Relaxed structures from a DFT study of the aqueous half-reaction [WO2Cl(OH)2(H2O)]⁻ + e⁻ ⇌ [WOCl(OH)4]²⁻

They can include metastable forms and fragments. Learned potentials proposed many of the starting structures.

A dissolved species (1 Cl, 4 H, 5 O and 1 W atoms, charge -2, doublet), relaxed in B3LYP-D4 in a continuum of water:
11
pbc="F F F"
W 0.42 -0.236 -0.01
Cl 1.009 1.568 -1.75
O 1.377 0.864 1.394
O 1.771 -1.185 -0.612
O -0.863 -1.311 -1.242
O -0.244 -1.297 1.527
O -1.221 1.015 0.181
H 1.704 1.715 1.064
H -1.721 -0.867 -1.3
H -0.91 -1.951 1.258
H -1.321 1.685 -0.509

A dissolved species (1 Cl, 2 H, 4 O and 1 W atoms, charge -2, doublet), relaxed in B3LYP-D4 in a continuum of water:
8
pbc="F F F"
W -0.042 0.34 0.413
Cl -0.565 -1.533 2.123
O 0.386 1.513 -1.169
O 0.065 -1.146 -0.932
O 1.436 0.769 1.336
O -1.639 1.084 0.744
H 0.458 0.989 -1.982
H -0.1 -2.015 -0.533

A dissolved species with 12 outer waters (1 Cl, 28 H, 17 O and 1 W atoms, charge -2, doublet), relaxed in B3LYP-D4 in a continuum of water:
47
pbc="F F F"
W 0.133 0.609 0.872
Cl 1.575 2.791 1.024
O -0.897 -1.051 0.579
O -0.294 0.968 2.54
O 1.729 -0.563 1.184
O -1.483 1.551 0.031
O 0.879 0.688 -1.087
H -1.823 -0.884 0.343
H 2.602 -0.125 1.126
H -1.361 2.497 -0.177
H 0.593 1.443 -1.635
O -0.045 -1.116 -2.839
H 0.507 -1.054 -3.633
H 0.37 -0.493 -2.176
O -0.66 4.236 -0.66
H 0.12 4.07 -0.09
H -0.981 5.12 -0.424
O -2.201 0.728 -2.494
H -1.572 0.01 -2.716
H -1.986 0.952 -1.553
O -2.747 -2.615 3.119
H -2.785 -1.631 3.221
H -3.361 -2.953 3.787
O -0.203 2.716 -2.975
H -0.394 3.36 -2.262
H -0.963 2.096 -2.947
O 3.388 0.166 -1.783
H 2.435 0.374 -1.545
H 3.61 0.784 -2.495
O -2.821 0.127 3.349
H -3.313 0.427 2.548
H -1.9 0.419 3.164
O -3.92 0.976 0.957
H -3.029 1.242 0.589
H -4.423 1.802 1.025
O 2.642 -4.793 2.165
H 3.398 -5.332 1.889
H 2.507 -4.15 1.422
O -0.272 -3.193 -1.013
H -0.157 -2.641 -1.818
H -0.537 -2.511 -0.349
O 4.211 0.91 0.731
H 4.052 0.664 -0.213
H 3.637 1.689 0.86
O 2.253 -3.001 0.147
H 2.074 -2.107 0.544
H 1.414 -3.201 -0.329

A dissolved species with 12 outer waters (1 Cl, 28 H, 17 O and 1 W atoms, charge -2, doublet), relaxed in B3LYP-D4 in a continuum of water:
47
pbc="F F F"
W -0.375 -0.011 0.303
Cl 0.082 1.786 2.136
O -0.566 -1.273 -1.195
O -1.561 -0.628 1.469
O 1.142 -1.197 0.865
O -1.634 1.234 -0.709
O 1.102 1.129 -0.635
H -1.33 -1.088 -1.78
H 2.041 -0.827 0.962
H -1.281 2.124 -0.894
H 1.829 1.417 -0.06
O 3.916 -0.323 0.668
H 3.701 -0.375 -0.29
H 3.736 0.61 0.908
O 0.66 -3.638 1.943
H 0.883 -2.767 1.525
H -0.163 -3.443 2.439
O 1.465 -2.725 -2.189
H 1.236 -2.97 -3.098
H 0.665 -2.247 -1.84
O -3.074 0.939 3.125
H -2.445 1.628 3.392
H -2.519 0.32 2.592
O 0.077 3.459 -1.463
H 0.214 4.087 -0.738
H 0.556 2.633 -1.176
O -1.748 -2.744 3.184
H -1.596 -2.412 4.081
H -1.711 -1.942 2.609
O -3.031 -0.366 -2.383
H -3.519 -0.795 -1.648
H -2.584 0.383 -1.915
O 2.919 -0.374 -1.991
H 2.193 0.183 -1.606
H 2.494 -1.255 -2.124
O 3.936 0.69 -4.298
H 4.885 0.791 -4.135
H 3.577 0.304 -3.46
O -4.058 1.626 0.544
H -3.825 1.529 1.492
H -3.185 1.543 0.085
O -4.104 -1.177 0.166
H -4.316 -0.224 0.284
H -3.224 -1.235 0.589
O 3.119 2.256 1.46
H 3.226 3.104 1.003
H 2.197 2.258 1.799
